Simulation summary

B3LYP gives zircon-type hafnium silicate a theoretical band gap of 7.47 eV. As measured, HfSiO4 (amorphous) has a band gap of 6.0 eV. vdW-DF gives an ultrathin sheet of Mo1 Te4 W1 in Pm (number of layers: 2) a cleavage energy of 0.28 J/m². PBEsol predicts that Mo1 Re1 S4 Ta2 Te4 in Pm (remark: doubtful: it includes the strain energy of another functional's geometry) has an energy of mixing from Mo3ReS4Te4 and Ta3ReS4Te4 in the Pm structure of -24.35 meV/atom. PBE predicts that Hf1 Mo1 N2(11-20) surface in P-6m2 (9.0 Å slab) has a mean distance to the nearest neighbour of 2.113 Å, a distance between the film's outermost nuclei of 7.612 Å and a shortest distance between two atoms of 2.039 Å.